Li2Al2TeO7 [R32] by HSE06 → calculated least direct gap 3.68 eV
CuGeI3 [P3m1] by HSE06 → calculated least direct gap 1.49 eV